Calculated properties

In2 Lu6 O1 (Fm-3m) was studied in r2SCAN, where its electronic density of states near the Fermi level (within about 0.4 eV) equals 0.842 states/eV per atom.

Within r2SCAN, Pt substituting for Pd in SrPdSi (P213) (1 in 16) is found to have an electronic density of states near the Fermi level (within about 0.4 eV) of 0.283 states/eV per atom.

A neutral Sc-on-Si antisite (next to 6 Sc and 3 Zr) in ScZrSi (P-62m) (27-atom cell) was studied in r2SCAN, where its electronic density of states near the Fermi level (within about 0.4 eV) equals 0.908 states/eV per atom.

Within HSE06, Y7Ni2Te2 (Imm2) is found to have an electronic density of states near the Fermi level (within about 0.4 eV) of 0.639 states/eV per atom.

Au8 Ga2 Mg1 (P-1) was studied in PBEsol, where its electronic density of states near the Fermi level (within about 0.4 eV) equals 0.260 states/eV per atom.

Within r2SCAN, the v_Pt^{0} defect in Ag1 Au1 Pt2 Sc4 (R-3m) (cell size N_atoms = 32) is found to have an electronic density of states near the Fermi level (within about 0.4 eV) of 0.691 states/eV per atom.

The v_Sn^{0} defect (site 1 of 4) in ordered SnS1.25Te0.75 (P3m1) (cell size N_atoms = 36) was studied in HSE06+D3(BJ), where its electronic density of states near the Fermi level (within about 0.4 eV) equals 0.227 states/eV per atom.

Pd2 Ta1 V1 (P4mm) was studied in LAK (remark: doubtful: the cells may be in different spin or electronic states, so their differences needn't come from the stated change), where its electronic density of states near the Fermi level (within about 0.4 eV) equals 0.621 states/eV per atom.